DFT results

crystal  method  initial-state Sc-H bond length for the ligand that is lost [Å]  total Mayer-Wiberg bond order to the leaving ligand  inverse compliance constant of the breaking bond [N/m]  q$_{Bader}$(leaving ligand) in the reactant [e]  unrelaxed electronic dissociation energy [kJ mol⁻¹]
gas-phase reaction ScHCl2 → ScCl2 + H  PBE0-D3(BJ)  1.794  0.80  150  -0.59  286
gas-phase reaction ScH3 → ScH2 + H  PBE0-D3(BJ)  1.818  0.81  141  -0.64  290